Q: What does r2SCAN meta-GGA give for La3Co2Zn4 [C2/m]?
A: The number of electrons in occupied 5d states per La atom is 2.7, the DOS-weighted average of E − E_F over occupied La 5d states is -1.87 eV, the number of electrons in occupied 4f states per La atom is 0.2, the DOS-weighted average of E − E_F over occupied La 4f states is -1.23 eV, the number of electrons in occupied 3d states per Co atom is 7.9 and the DOS-weighted average of E − E_F over occupied Co 3d states is -1.86 eV.